NbVF6 (P1, triclinic) by r2SCAN+U → formation energy from the elements -3.07 eV atom⁻¹
Ca2MnGe2 (P4/mbm, tetragonal) by DFT (PBE) → magnetic moment 0.00 μB/atom
ScAlF6 (Fm-3m, cubic) by hybrid DFT (HSE06) → calculated minimum vertical gap between the valence and conduction bands 9.22 eV
ZnGeN2 (P-4m2, tetragonal) by hybrid DFT (HSE06) → calculated minimum vertical gap between the valence and conduction bands 2.46 eV [experiment: ZnGeN2 (Pna21): band gap = 3.4 eV (photoluminescence)]